Calculated properties

Compound & Space group & Case & Method & Average bond length from Sn to its 4 closest atoms [angstrom] \\
\hline
orthorhombic ZrSnO$_{4}$ & Pmmn, no. 59 & superlattice period 2 + 2 & HSE06 hybrid DFT & 2.033 \\